transition-state theory on optB88-vdW//r²SCAN+rVV10 run on clean W(110) surface, ethanethiol adsorbed, cell footprint 1.13 nm² (remark: not checked against measurements) finished: Arrhenius desorption activation energy of the intact molecule at 250 °C = 1.58 eV, log10(k_des/s⁻¹) for molecular desorption at 150 °C = -1.3, log10(k_des/s⁻¹) for molecular desorption at 250 °C = 2.3, log10(k_des/s⁻¹) for molecular desorption at 350 °C = 4.7, log10(k_des/s⁻¹) for molecular desorption at 450 °C = 6.4
transition-state theory on HSE06-D3(BJ)//r²SCAN+rVV10 run on non-crystalline Al2O3 with 7.2 surface OH groups per square nanometer, MoCl5 adsorbed on a full inhibitor layer of CF3C2H4SH (bound by CF3C2H4SH + OH* → C3H4SF3* + H2O; 2.7 per nm²), less one molecule per cell,, cell footprint 1.11 nm² (remark: not checked against measurements; one patch of a glass that a learned potential made; the slab has a lower form; with estimated vibrations) finished: Arrhenius desorption activation energy of the intact molecule at 400 °C = 1.93 eV, log10(k_des/s⁻¹) for molecular desorption at 250 °C = 0.8, log10(k_des/s⁻¹) for molecular desorption at 400 °C = 4.9, log10(k_des/s⁻¹) for molecular desorption at 550 °C = 7.6
transition-state theory on optB88-vdW//r²SCAN+rVV10 run on non-crystalline HfO2 with 6.7 surface OH groups per square nanometer, HfCl4 adsorbed on a full inhibitor layer of trimethoxy(phenyl)silane (bound by SiPh(OMe)3 + H* → SiC8H11O2* + CH4O; 2.5 per nm²), cell footprint 1.19 nm² (remark: not checked against measurements; one patch of a glass that a learned potential made; with estimated vibrations) finished: Arrhenius desorption activation energy of the intact molecule at 250 °C = 0.94 eV, log10(k_des/s⁻¹) for molecular desorption at 150 °C = 7.5, log10(k_des/s⁻¹) for molecular desorption at 250 °C = 9.7, log10(k_des/s⁻¹) for molecular desorption at 350 °C = 11.1
transition-state theory on rev-vdW-DF2//r²SCAN+rVV10 run on pristine (100) surface of TiN, trichloro(cyclopentadienyl)hafnium adsorbed, cell footprint 1.16 nm² (remark: not checked against measurements) finished: Arrhenius desorption activation energy of the intact molecule at 250 °C = 2.14 eV, log10(k_des/s⁻¹) for molecular desorption at 150 °C = -6.1, log10(k_des/s⁻¹) for molecular desorption at 250 °C = -1.2, log10(k_des/s⁻¹) for molecular desorption at 350 °C = 2.1, log10(k_des/s⁻¹) for molecular desorption at 450 °C = 4.5
transition-state theory on optB88-vdW//r²SCAN+rVV10 run on amorphous Si2N2O with 1.7 NH2, 3.4 OH and 3.4 NH per nm², Si3H8 adsorbed, 1.18 nm² cell (remark: not checked against measurements; one patch of a glass that a learned potential made; the slab has a lower form) finished: Arrhenius desorption activation energy of the intact molecule at 250 °C = 0.60 eV, log10(k_des/s⁻¹) for molecular desorption at 150 °C = 10.0, log10(k_des/s⁻¹) for molecular desorption at 250 °C = 11.4, log10(k_des/s⁻¹) for molecular desorption at 350 °C = 12.3, log10(k_des/s⁻¹) for molecular desorption at 450 °C = 13.0
transition-state theory on rev-vdW-DF2//r²SCAN+rVV10 run on bare Ru(0001), tetrakis(dimethylamido)hafnium adsorbed on a full inhibitor layer of benzenethiol (bound by PhSH → C6H5* + S* + ½ H2; 1.9 per nm²), 1.57 nm² cell (remark: not checked against measurements; with estimated vibrations) finished: Arrhenius desorption activation energy of the intact molecule at 250 °C = 0.63 eV, log10(k_des/s⁻¹) for molecular desorption at 150 °C = 11.5, log10(k_des/s⁻¹) for molecular desorption at 250 °C = 13.0
transition-state theory on r²SCAN+rVV10 run on methylated a-SiO2 (SiOCH model) with 2.8 Si-CH3 and 1.4 OH per nm², bis(tert-butylimido)bis(dimethylamido)molybdenum adsorbed, cell footprint 1.45 nm² (remark: not checked against measurements; one patch of a glass that a learned potential made; the slab may have a lower form) finished: Arrhenius desorption activation energy of the intact molecule at 250 °C = 0.97 eV, log10(ν_des / s⁻¹) for desorption of the intact molecule at 250 °C = 20.2, log10(k_des/s⁻¹) for molecular desorption at 150 °C = 8.6, log10(k_des/s⁻¹) for molecular desorption at 250 °C = 10.8, log10(k_des/s⁻¹) for molecular desorption at 350 °C = 12.3
transition-state theory on rev-vdW-DF2//r²SCAN+rVV10 run on clean Cu(111) surface, Hf(NO3)4 adsorbed on a full inhibitor layer of butanethiol (bound by BuSH → C4H9S* + ½ H2; 6.1 per nm²), less one molecule per cell,, cell footprint 1.48 nm² (remark: not checked against measurements; the adsorbed precursor is ionized, so this holds only at about one per cell; with estimated vibrations) finished: Arrhenius desorption activation energy of the intact molecule at 250 °C = 0.75 eV, log10(k_des/s⁻¹) for molecular desorption at 150 °C = 8.7, log10(k_des/s⁻¹) for molecular desorption at 250 °C = 10.4, log10(k_des/s⁻¹) for molecular desorption at 350 °C = 11.6
transition-state theory on r²SCAN+rVV10 run on clean Co(0001) surface, bis(ethylcyclopentadienyl)ruthenium adsorbed on a full inhibitor layer of 3-hexyne (bound by hexyne → C6H9* + ½ H2; 3.4 per nm²), cell footprint 1.47 nm² (remark: not checked against measurements; with estimated vibrations) finished: Arrhenius desorption activation energy of the intact molecule at 250 °C = 0.63 eV, log10(ν_des / s⁻¹) for desorption of the intact molecule at 250 °C = 18.2, log10(k_des/s⁻¹) for molecular desorption at 150 °C = 10.7, log10(k_des/s⁻¹) for molecular desorption at 250 °C = 12.2
transition-state theory on rev-vdW-DF2//r²SCAN+rVV10 run on clean Mo(110) surface, (diisopropylamino)silane adsorbed, cell footprint 1.12 nm² (remark: this method missed its lab check on desorption) finished: Arrhenius desorption activation energy of the intact molecule at 250 °C = 2.90 eV, log10(k_des/s⁻¹) for molecular desorption at 150 °C = -16.0, log10(k_des/s⁻¹) for molecular desorption at 250 °C = -9.4, log10(k_des/s⁻¹) for molecular desorption at 350 °C = -4.9, log10(k_des/s⁻¹) for molecular desorption at 450 °C = -1.7
transition-state theory on optB88-vdW//r²SCAN+rVV10 run on pristine (110) surface of RuO2, aniline adsorbed, cell footprint 1.18 nm² (remark: not checked against measurements; its electronic state is in doubt; r2SCAN+rVV10's magnetism here may be an artefact) finished: Arrhenius desorption activation energy of the intact molecule at 250 °C = 2.35 eV, log10(k_des/s⁻¹) for molecular desorption at 150 °C = -9.4, log10(k_des/s⁻¹) for molecular desorption at 250 °C = -4.0, log10(k_des/s⁻¹) for molecular desorption at 350 °C = -0.4, log10(k_des/s⁻¹) for molecular desorption at 450 °C = 2.2
transition-state theory on optB88-vdW//r²SCAN+rVV10 run on W native oxide, modeled as a-WO3 with 4.1 OH/nm², (dimethylamino)trimethylsilane adsorbed, cell footprint 1.46 nm² (remark: not checked against measurements; one patch of a glass that a learned potential made) finished: Arrhenius desorption activation energy of the intact molecule at 250 °C = 0.85 eV, log10(k_des/s⁻¹) for molecular desorption at 150 °C = 9.4, log10(k_des/s⁻¹) for molecular desorption at 250 °C = 11.4, log10(k_des/s⁻¹) for molecular desorption at 350 °C = 12.7
transition-state theory on r²SCAN+rVV10 run on a-Si3N4 slab terminated by NH2 (4.3 nm⁻²) and NH (4.3 nm⁻²), RuO4 adsorbed on a full inhibitor layer of butanoic acid (bound by nPrCOOH + NH2* → C4H7O2* + NH3; 4.3 per nm²), less one molecule per cell,, cell footprint 1.16 nm² (remark: not checked against measurements; one patch of a glass that a learned potential made; the slab has a lower form; with estimated vibrations) finished: Arrhenius desorption activation energy of the intact molecule at 250 °C = 0.39 eV, log10(ν_des / s⁻¹) for desorption of the intact molecule at 250 °C = 15.4, log10(k_des/s⁻¹) for molecular desorption at 150 °C = 10.7, log10(k_des/s⁻¹) for molecular desorption at 250 °C = 11.6, log10(k_des/s⁻¹) for molecular desorption at 350 °C = 12.2
transition-state theory on rev-vdW-DF2//r²SCAN+rVV10 run on clean Ta(110) surface, HfCl4 adsorbed, cell footprint 1.23 nm² (remark: this method missed its lab check on desorption) finished: Arrhenius desorption activation energy of the intact molecule at 250 °C = 2.64 eV, log10(k_des/s⁻¹) for molecular desorption at 150 °C = -14.0, log10(k_des/s⁻¹) for molecular desorption at 250 °C = -8.0, log10(k_des/s⁻¹) for molecular desorption at 350 °C = -3.9, log10(k_des/s⁻¹) for molecular desorption at 450 °C = -1.0
transition-state theory on rev-vdW-DF2//r²SCAN+rVV10 run on bare Pt(111), HfCl4 adsorbed on a full inhibitor layer of acetylacetone (enol) (bound by Hacac → C5H7O2* + ½ H2; 2.4 per nm²), less one molecule per cell,, 1.67 nm² cell (remark: not checked against measurements; with estimated vibrations) finished: Arrhenius desorption activation energy of the intact molecule at 250 °C = 1.59 eV, log10(k_des/s⁻¹) for molecular desorption at 150 °C = -1.8, log10(k_des/s⁻¹) for molecular desorption at 250 °C = 1.9, log10(k_des/s⁻¹) for molecular desorption at 350 °C = 4.3
transition-state theory on rev-vdW-DF2//r²SCAN+rVV10 run on clean Rh(111) surface, butanethiol adsorbed, cell footprint 0.99 nm² (remark: this method missed its lab check on desorption; its electronic state is in doubt; r2SCAN+rVV10's magnetism here may be an artefact) finished: Arrhenius desorption activation energy of the intact molecule at 250 °C = 1.58 eV, log10(k_des/s⁻¹) for molecular desorption at 150 °C = -0.8, log10(k_des/s⁻¹) for molecular desorption at 250 °C = 2.8, log10(k_des/s⁻¹) for molecular desorption at 350 °C = 5.2, log10(k_des/s⁻¹) for molecular desorption at 450 °C = 7.0
transition-state theory on optB88-vdW//r²SCAN+rVV10 run on hydroxylated hexagonal La2O3(0001), with 10.0 OH per nm², butanethiol adsorbed, 1.20 nm² cell (remark: not checked against measurements; includes a rearrangement of the surface; the slab has a lower form; the surface has many forms, and lower ones may exist) finished: Arrhenius desorption activation energy of the intact molecule at 250 °C = 0.78 eV, log10(k_des/s⁻¹) for molecular desorption at 150 °C = 8.3, log10(k_des/s⁻¹) for molecular desorption at 250 °C = 10.1, log10(k_des/s⁻¹) for molecular desorption at 350 °C = 11.3, log10(k_des/s⁻¹) for molecular desorption at 450 °C = 12.1
transition-state theory on HSE06-D3(BJ)//r²SCAN+rVV10 run on hydroxylated ZrO2(-111) in the monoclinic phase, with 4.5 bridging OH/nm², MoO2Cl2 adsorbed on a full inhibitor layer of butanal (bound by butanal + H* → C4H9O*; 3.0 per nm²), cell footprint 1.33 nm² (remark: not checked against measurements; it binds more strongly between the inhibitors; rates may be too high at low temperature; with estimated vibrations) finished: Arrhenius desorption activation energy of the intact molecule at 400 °C = 1.43 eV, log10(k_des/s⁻¹) for molecular desorption at 250 °C = 4.8, log10(k_des/s⁻¹) for molecular desorption at 400 °C = 7.9, log10(k_des/s⁻¹) for molecular desorption at 550 °C = 9.8
transition-state theory on ωB97M-V//r²SCAN+rVV10 run on Si0.5Ge0.5(100), with OH on each dimer's Si and H on its Ge, on alternate sides of the row, aniline adsorbed, 1.22 nm² cell (remark: not checked against measurements; one random arrangement of the alloy) finished: Arrhenius desorption activation energy of the intact molecule at 250 °C = 0.68 eV, log10(k_des/s⁻¹) for molecular desorption at 150 °C = 9.4, log10(k_des/s⁻¹) for molecular desorption at 250 °C = 11.0, log10(k_des/s⁻¹) for molecular desorption at 350 °C = 12.0, log10(k_des/s⁻¹) for molecular desorption at 450 °C = 12.8
transition-state theory on rev-vdW-DF2//r²SCAN+rVV10 run on non-crystalline InGaZnO4 with 6.9 surface OH groups per square nanometer, butanethiol adsorbed, cell footprint 1.16 nm² (remark: not checked against measurements; one patch of a glass that a learned potential made; the slab has a lower form) finished: Arrhenius desorption activation energy of the intact molecule at 250 °C = 0.73 eV, log10(k_des/s⁻¹) for molecular desorption at 150 °C = 9.3, log10(k_des/s⁻¹) for molecular desorption at 250 °C = 11.0, log10(k_des/s⁻¹) for molecular desorption at 350 °C = 12.1, log10(k_des/s⁻¹) for molecular desorption at 450 °C = 12.9
transition-state theory on r²SCAN+rVV10 run on Si(100)-2×1:H, with a single H on every dimer atom, bis(ethylbenzene)molybdenum adsorbed, cell footprint 1.18 nm² (remark: not checked against measurements; a structure isn't fully relaxed; an electron probably moves on adsorption; crowded by its periodic images) finished: Arrhenius desorption activation energy of the intact molecule at 250 °C = 0.62 eV, log10(ν_des / s⁻¹) for desorption of the intact molecule at 250 °C = 17.7, log10(k_des/s⁻¹) for molecular desorption at 150 °C = 10.4, log10(k_des/s⁻¹) for molecular desorption at 250 °C = 11.8, log10(k_des/s⁻¹) for molecular desorption at 350 °C = 12.7
transition-state theory on r²SCAN+rVV10 run on bare (001) face of TiSi2 in the C54 structure (Strukturbericht notation), tricarbonyl(trimethylenemethane)ruthenium adsorbed on a full inhibitor layer of bis(dimethylamino)dimethylsilane (bound by SiMe2(NMe2)2 → SiC4H12N* + C2H6N*; 1.3 per nm²), less one molecule per cell,, cell footprint 1.57 nm² (remark: not checked against measurements; the slab has a lower form; with estimated vibrations) finished: Arrhenius desorption activation energy of the intact molecule at 250 °C = 2.09 eV, log10(ν_des / s⁻¹) for desorption of the intact molecule at 250 °C = 19.2, log10(k_des/s⁻¹) for molecular desorption at 150 °C = -5.7, log10(k_des/s⁻¹) for molecular desorption at 250 °C = -1.0, log10(k_des/s⁻¹) for molecular desorption at 350 °C = 2.3